First-principles data

When the (2 0 1) surface of B$_2$Mo$_2$Ta in P4/mbm, #127 (top layer B, then Mo) is calculated with DFT (r2SCAN), the work function φ is 4.5 eV.
We ran DFT (r2SCAN) on Ge$_\text{Si}$-Co$_\text{i}$ in diamond cubic Si in Fd$\bar{3}$m, #227 and found that its E$_{bind}$ for Ge$_\text{Si}^{0}$ + Co$_\text{i}^{+1}$ ⇌ (Ge$_\text{Si}$–Co$_\text{i}$)$^{+1}$ (isolated defects minus complex) is -0.02 eV.
When C on O's site in CaAg2O4 in I41/a is calculated with hybrid DFT (HSE06) (remark: further charges may be stable), the trap level E$_t$ − E$_v$ (0/+1) is 1.57 eV and the trap depth E$_c$ − E$_t$ (0/+1) is 0.91 eV.
When Mg$_\text{Sc}$-V$_\text{Sc}$ in bixbyite O$_3$Sc$_2$ is calculated with hybrid DFT (HSE06) (remark: Mg_Sc–v_Sc(-4) may not be converged; shallow levels aren't counted), the lower limit of the stable charge-state range is -4 e.
When the (11$\bar{2}$0) surface of AlBiF$_6$ in R$\bar{3}$, #148 (top layer F, then 2 F) is calculated with DFT (r2SCAN), the filled surface-state position with respect to the VB maximum is 0.22 eV, the bulk CBM minus lowest unoccupied surface-state energy is 0.35 eV and the mean in-plane tensile surface stress is 0.0 N/m.
When the (11$\bar{2}$0) surface of InLaO$_3$ in P6$_3$/mmc, #194 (top layer InLaO3, then InLaO3, from the bulk band edges) is calculated with hybrid DFT (HSE06), the CBM depth below vacuum is 2.6 eV.
We ran r²SCAN with HSE06 band edges on Ge on P's site in YP5 in P21/m (site 4f at 0.38 0.59 0.05, in the growth that favours it most) and found that its formation energy with the Fermi level at midgap is 1.27 eV.
We ran r²SCAN+U on the (1 0 0) surface of Cu$_2$Mn$_3$O$_8$ in C2/m, #12 (top layer Cu, then 2 O) and found that its bulk CBM minus lowest unoccupied surface-state energy is 0.47 eV and its mean in-plane tensile surface stress is -1.8 N/m.
When a S$_\text{i}$ center in FSTb in P4/nmm, #129 (at the chemical potential limit most favorable to the defect) is calculated with r²SCAN with HSE06 band edges, the formation energy with the Fermi level at midgap is 3.77 eV.
When a Te$_\text{Zn}$ center in SeTeZn$_2$ in P$\bar{4}$m2, #115 (at the chemical potential limit most favorable to the defect) is calculated with r²SCAN+rVV10 with HSE06 band edges, the energy of formation for net charge +2 with the electron chemical potential at the VBM is 1.27 eV, the energy of formation for net charge +1 with the electron chemical potential at the VBM is 1.42 eV, the energy of formation for net charge 0 with the electron chemical potential at the VBM is 1.98 eV, the energy of formation for net charge -1 with the electron chemical potential at the VBM is 3.44 eV and the energy of formation for net charge -2 with the electron chemical potential at the VBM is 5.00 eV.
We ran r²SCAN with HSE06 band edges on a Ga$_\text{Si}$ center in orthorhombic BaSi$_2$ (growth environment most conducive to this defect, lattice site 4c (0.41, 0.25, 0.59)) and found that its formation energy with the Fermi level at midgap is 0.76 eV.
We ran hybrid DFT (HSE06) on vacancy-assisted diffusion of substitutional In on Ga sites in zinc blende GaP in F$\bar{4}$3m, #216 (charge state -3) (remark: The r2SCAN search in 216 sites also met a path whose top is at only about 2.1 eV) and found that its 3D migration barrier is 2.32 eV and its maximum saddle-point energy of jumps in which the solute moves is 1.70 eV.
When interstitial He diffusion in polar orthorhombic HfO$_2$ (charge state 0) is calculated with RPA+ on HSE06's orbitals (remark: this method missed its lab check), the migration barrier along [0 0 1] is 1.49 eV.
We ran r²SCAN+rVV10 on the (110) surface of K4ZnBi2 in C2221 (ending in half a plane of K over K, from the bulk band edges) and found that its ionization potential (IP) is 2.6 eV.
When Cd vacancy in Cd4TeSeS2 in I-42m is calculated with r²SCAN+rVV10 with HSE06 band edges, the 0–0 transition energy for hole capture starting from charge state -2 is 0.92 eV, the relaxation energy for hole capture in charge state -2 is 0.22 eV, the average phonon energy ⟨ħω⟩ for hole trapping at a defect of charge -2 is 8 meV, the lower-bound estimate of the Huang–Rhys parameter S for hole trapping in charge state -2 is 28.7, the classical barrier height E$_b$ for nonradiative h⁺ capture at q = -2 is 0.55 eV and the luminescence band maximum for radiative capture of a hole by the defect with charge -2 is 0.70 eV.
We ran DFT (r2SCAN) on the (1 1 0) surface of BeCd$_3$S$_4$ in I$\bar{4}$2m, #121 (top layer S, then 2 Cd, from the bulk band edges) and found that its CBM depth below vacuum is 4.1 eV.
We ran DFT (r2SCAN) on the (0 1 1) surface of MgN$_5$Ti$_4$ in Immm, #71 (top layer Mg, then N) and found that its work function φ is 3.5 eV.
When interstitial Zn diffusion in zinc blende BN in F$\bar{4}$3m, #216 (charge state 0) is calculated with DFT (r2SCAN) (remark: At the highest saddle the closed shell isn't the lowest electronic state), the 3D migration barrier is 4.33 eV.
When the (0001) surface of Nb$_2$O$_9$Sr$_4$ in P6$_3$/m, #176 (top layer a half layer of Sr, then 3 O, from the bulk band edges) is calculated with hybrid DFT (HSE06), the CBM depth below vacuum is -0.8 eV.
When the (1 1 0) surface of Cu$_2$SSe$_3$SiZn in Cm, #8 (top layer a half layer of Se, then Zn, from the bulk band edges) is calculated with hybrid DFT (HSE06), the ionization potential (IP) is 5.7 eV.
When S on N's site next to S on N's site in wurtzite AlN in P63mc is calculated with hybrid DFT (HSE06) (remark: shallow levels aren't counted), the most positive stable charge state is 2 e and the lower limit of the stable charge-state range is -1 e.
We ran r²SCAN+rVV10 on the (1 0 $\bar{1}$) surface of AgO$_8$S$_2$Se in C2/m, #12 (top layer O, then 2 O) and found that its atom-projected moment m of the Se atoms closest to the surface is 0.17 μ_B.
When Be on Al's site in MgAl2O4 in Cmcm (in the growth that favours it most) is calculated with r²SCAN with HSE06 band edges (remark: further charges may be stable), the energy of formation for net charge +1 with the electron chemical potential at the VBM is 3.25 eV, the energy of formation for net charge 0 with the electron chemical potential at the VBM is 2.79 eV and the energy of formation for net charge -1 with the electron chemical potential at the VBM is 4.67 eV.
When a H$_\text{i}$ center in S$_4$Sc$_2$Zn thiospinel is calculated with r²SCAN with HSE06 band edges, the trap level E$_t$ − E$_v$ (0/+1) is 1.55 eV and the trap depth E$_c$ − E$_t$ (0/+1) is 0.02 eV.